Calculated properties

K8Na2In2OS7 (P1, No. 1) | derived from HSE06, and from the study of self-trapping (r2SCAN+rVV10, with the carrier's self-interaction removed), with any spin-orbit correction | calculated band gap, with any spin-orbit shift, less the depth of the self-trapped hole's level: 1.92 eV
TlInF4 (C2/c, No. 15) | derived from HSE06, and from the study of self-trapping (r2SCAN, with the carrier's self-interaction removed), with any spin-orbit correction | calculated band gap, with any spin-orbit shift, less the depth of the self-trapped hole's level: 1.76 eV
Na2HI (P4/nmm) | derived from HSE06, and from the study of self-trapping (r2SCAN+rVV10, with the carrier's self-interaction removed), with any spin-orbit correction | calculated band gap, with any spin-orbit shift, less the depth of the self-trapped hole's level: 0.69 eV
(NH4)4KMgZn6In2F21 (P1, No. 1) | derived from HSE06, and from the study of self-trapping (r2SCAN, with the carrier's self-interaction removed), with any spin-orbit correction | calculated band gap, with any spin-orbit shift, less the depth of the self-trapped hole's level: 1.50 eV
Na12Ce7O19(O2) (P1) | derived from HSE06, and from the study of self-trapping (r2SCAN, with the carrier's self-interaction removed), with any spin-orbit correction | calculated band gap, with any spin-orbit shift, less the depth of the self-trapped hole's level: 1.33 eV
SrCaBiTaO6 (R3) | derived from HSE06, and from the study of self-trapping (r2SCAN, with the carrier's self-interaction removed), with any spin-orbit correction | calculated band gap, with any spin-orbit shift, less the depth of the self-trapped hole's level: 1.84 eV
(NH4)3CsSn4F12 (P1) | derived from HSE06, and from the study of self-trapping (r2SCAN, with the carrier's self-interaction removed), with any spin-orbit correction | calculated band gap, with any spin-orbit shift, less the depth of the self-trapped hole's level: 1.26 eV
SnF3 (R-3, No. 148) | derived from HSE06, and from the study of self-trapping (r2SCAN, with the carrier's self-interaction removed), with any spin-orbit correction | calculated band gap, with any spin-orbit shift, less the depth of the self-trapped hole's level: 1.45 eV
Zn2(NH2)F3 (C2, No. 5) | derived from HSE06, and from the study of self-trapping (r2SCAN, with the carrier's self-interaction removed), with any spin-orbit correction | calculated band gap, with any spin-orbit shift, less the depth of the self-trapped hole's level: 1.93 eV
Na3HI2 (C2/c, No. 15) | derived from HSE06, and from the study of self-trapping (r2SCAN+rVV10, with the carrier's self-interaction removed), with any spin-orbit correction | calculated band gap, with any spin-orbit shift, less the depth of the self-trapped hole's level: 0.81 eV
(NH4)3NaSn4F12 (P1) | derived from HSE06, and from the study of self-trapping (r2SCAN+rVV10, with the carrier's self-interaction removed), with any spin-orbit correction | calculated band gap, with any spin-orbit shift, less the depth of the self-trapped hole's level: 1.68 eV
CuAlSi2O6 (C2/c, No. 15) | derived from HSE06, and from the study of self-trapping (r2SCAN, with the carrier's self-interaction removed), with any spin-orbit correction | calculated band gap, with any spin-orbit shift, less the depth of the self-trapped hole's level: 1.69 eV